Simulation summary

Crystal, Symmetry, System, Functional, Remark, Result
(0001) TlPa3O8 surface, P-3m1, -, r²SCAN+rVV10, -, specific surface energy 0.32 J m-2
(0 0 1) Ag3F2 surface, C2/m, -, r²SCAN, "on (001), next to Ag and F", "dissociation barrier of adsorbed H2 (r2SCAN) 0.63 eV; dissociative adsorption barrier of gas-phase H2 (r2SCAN) 0.54 eV; E_ads(dissociated H2, adjacent fragments, r2SCAN) 0.39 eV; DFT-r2SCAN transition-state energy for bond cleavage in H2 0.54 eV"
(2 1 0) ScTiFe4 surface, F-43m, -, r²SCAN, -, specific surface energy 2.49 J m-2
Li2ScHfN3, R3m, "neutral vacancy on the N sublattice, at the N-rich extreme", r²SCAN, -, ΔEf 4.13 eV
Ni5Mo7O26, P2, -, r²SCANh, -, calculated direct band gap 3.19 eV; calculated band gap including spin-orbit coupling 3.10 eV; ρ 5.14 g cm⁻³; energy above the lowest-energy combination of other phases 47 meV per atom
Ce6UO15, P3m1, -, r²SCAN, -, total magnetic moment per atom 0.00 Bohr magnetons per atom
Ti2Fe4GeSi, P4/mmm, "(201) surface, no spin", PBEsol, may be polar, specific surface energy 3.20 J m-2
AgGaGe2O6, C2/c, -, r²SCAN, -, V/N 11.8 A^3/atom